HSE06 ΔSCF on r2SCAN+rVV10 geometries gives a surface Ga atom (bonded to 3 As, and to N of the adsorbate; 0.1 Å above the adsorbate-free surface's top heavy atom) beside the adsorbed product of the step SiH3(NiPr2) → SiH3* + NiPr2* on bare GaAs (110) substrate (at a coverage of 0.74/nm²) (remark: its lab check passed, but had no case like this; the product may have lower forms) a core-level Ga 2p3/2 binding-energy shift (relative to the substrate's own line) of -0.19 eV.
PBEsol ΔSCF on r2SCAN+rVV10 geometries predicts that a surface Ga atom (bonded to 5 O; 1.7 Å below the adsorbate-free surface's top heavy atom) beside reacted ZnEt2 (split into C2H5Zn (on Ga and O) and C2H5 (on Ga)) on pristine (010) facet of β-phase Ga2O3 (at a coverage of 0.73/nm²) (remark: its lab check passed, but had no case like this; the surface is metastable, as it has a lower form; other products may be lower) has a core-level Ga 2p3/2 binding-energy shift (relative to the substrate's own line) of 0.40 eV.